BaF2(111), top Ba atom (originally bonded to 7 F) carrying 1 I (the surface has 1 F fewer), 1.48 nm² cell | r2SCAN+rVV10 | Bader charge of the Ba atom 1.68 e | outward displacement of the Ba atom 0.00 Å | length of the Ba atom's shortest bond to the surface 2.60 Å | number of the Ba atom's remaining bonds to the surface 6